Calculated properties

Nb3Au in Pm-3n, Ir substituting for Nb, site fraction 1/24 by DFT-r2SCAN -> density of states within about 0.4 eV of the Fermi level 1.052 states/eV per atom
rhombohedral Bi2Se3 in R-3m by r2SCAN+D3(BJ) -> lattice constant a 4.142 Å, lattice constant c 29.40 Å [measured: a = 4.14, c = 28.59 Å]